Computed values

η-AuSn4 (Ccce, no. 68)
functional: PET-MAD-S 1.6 (machine-learned potential)
heat of formation: 0.03 eV atom⁻¹
measured: AuSn4 (η, Aea2): formation enthalpy -0.0802 eV/atom (273 K)

monoclinic Ge3Si3N8 (Pm, no. 6)
functional: DFT (r2SCAN)
remark: doubtful: it includes the strain energy of another functional's geometry
heat of formation: -0.70 eV atom⁻¹